Calculated properties

With r²SCAN, we obtain for BaCd2F6 [Immm] (remark: doubtful) a hole eff. mass (directional harmonic avg.) of 4.655 mₑ.
Calculations on InMg3 [P6_3/mmc] with PBEsol yield a V/N of 22.1 A^3/atom.
With r²SCAN, we obtain for CHf2N3Zr2 [P4mm] a V/N of 12.1 A^3/atom.
Calculations on TiGe3O8 [P-4m2] with r²SCAN yield an orientationally averaged electronic relative permittivity ε_r,∞ of 2.385, a mean long-wavelength refractive index of 1.544 and a Δn (n_e − n_o) of 0.002.
Calculations on BaMgS2 [Cmcm] with AM05 (remark: doubtful: it includes the strain energy of another functional's geometry) yield an E_f of -1.78 eV/atom.
With r2SCAN+D3(BJ)-ATM, we obtain for ZnAl4As4S [R3m] (+2.4% biaxial strain in the (0001) plane) an ε(0) of 10.5.
Calculations on K2Mg2SnTe4 [C2/m] (same cell size and shape as Tl2SnMg2Te4) with HSE06 yield a lowest Γ-point phonon frequency excluding acoustic modes (imaginary reported as negative) of 30.78 cm-1.
Calculations on ScGaAlN3 [I4mm] (-0.8% uniaxial strain along [001]) with HSE06 yield a calculated E_g of 1.96 eV.